Computed values

Within HSE06 hybrid DFT, Ba2NdBiO6 in C2/m, monoclinic (remark: 4f levels left out) is found to have a calculated E_g of 3.52 eV.
Within DD-r²SCANH with spin-orbit coupling, ordered Sc0.5In0.5N in Pna21, orthorhombic is found to have a calculated E_g of 3.43 eV.
KBaPO4 in Pnma, orthorhombic was studied in HSE06 hybrid DFT, where its calculated E_g equals 7.03 eV.
Li2BeCl4 in Pnma, orthorhombic was studied in r2SCAN meta-GGA, where its calculated lowest direct bandgap equals 7.20 eV.
Within r2SCAN meta-GGA, SmMg2Si2 in P4/mmm, tetragonal is found to have a ΔH_f of -0.47 eV per atom.
CeAgSb2 in P4/nmm, tetragonal was studied in r2SCAN meta-GGA, where its ΔH_f equals -0.79 eV per atom.
Within RPBE, the (001) surface of La6Sn3O2 in I4/mmm is found to have a N adsorption energy (RPBE) of -0.39 eV.
Within r2SCAN meta-GGA, the (100) face of RuBe3 in I4/mmm, tetragonal is found to have a workfunction of 4.48 eV.
Within r²SCAN+rVV10, a neutral vacancy on the Se sublattice (V(Se)) in Mg2HgZnSe4 in I-42m, tetragonal (Se-rich growth conditions) is found to have a defect formation energy of 2.62 eV.
Within HSE06 hybrid DFT, LaSnSbO6 in P312, trigonal is found to have a calculated lowest direct bandgap of 5.18 eV and a calculated fundamental gap including spin–orbit effects of 5.03 eV.
Ag4Hg3Sn2Se9 in P1, triclinic was studied in r²SCAN+rVV10, where its net magnetization equals 0.00 μB/atom.
Within r²SCAN+rVV10, TlSbSeS in P-1, triclinic is found to have a modulus of elasticity in shear of 12 GPa and an E of 31 GPa.